Computed values

CsZnCl3 (P63/mmc) | TASK | calculated excess of the least direct gap over the band gap in TASK: 0.07 eV
ScCu2 (No. 139) | DFT-r2SCAN | formation energy: -0.24 eV/atom
BaCoN (Cmcm), (110) surface | DFT-r2SCAN | barrier to splitting gaseous NH3 in r2SCAN: 0.00 eV | barrier to splitting adsorbed NH3 in r2SCAN: 0.28 eV | transition-state energy for splitting NH3 in r2SCAN: -0.27 eV | adsorption energy of whole NH3 in r2SCAN: -0.54 eV | energy of NH3's fragments side by side in r2SCAN: -0.73 eV
wolframite-type ZnMoO4 | DFT-HSE06 | calculated least direct gap: 3.56 eV [expt.: band gap 3.22 eV (wolframite)]